{"formula": "silver tetrathioarsenate", "sg": "P-43n", "xc": "r2SCAN with spin–orbit coupling", "valence split off energy [eV]": 0.003, "valence spin splitting [meV]": 0.00, "conduction spin splitting [meV]": 0.00}